DFT results

According to DFT-HSE06, N on O's site near the interface of amorphous Al2O3 on amorphous InGaZnO4 (1.8 Å into the amorphous InGaZnO4 from interface 2, at a site bonded to 2 In + 2 Zn) (remark: one site in one model; a metastable level; this method missed its lab check; includes rebonding) has an unrelaxed trap level (0 → +1, initial-state geometry) above the valence band top of amorphous InGaZnO₄ of 0.20 eV, an E(q = +1, geometry of q = 0) − E(q = +1, relaxed geometry) of 1.40 eV and a mass-weighted displacement ΔQ between charge states +1 and 0 of 11.9 amu^½ Å.